Computed values

orthorhombic CsVH₃ (Ama2, No. 40) by r2SCAN+rVV10 -> ρ_calc 3.37 g/cm^3, energy relative to competing phases 259 meV atom⁻¹, atomization energy per atom 2.65 eV/atom
Rb3AgO2 (Ibam) by r2SCAN+rVV10 -> ρ_calc 4.73 g/cm^3, atomization energy per atom 2.90 eV/atom